DFT results

Within LAK, interstitial F in a TiN(001)/a-HfO₂/TiN(001) stack (electrode side of interface 1, 2.2 Å from the interface, 8.6×10¹³ /cm²) (remark: one site in one model; the defect moves or rebonds away from this site; only metastable here; not checked against measurements) is found to have a formation energy at the electrode's Fermi level (against F2 molecules) of 1.78 eV.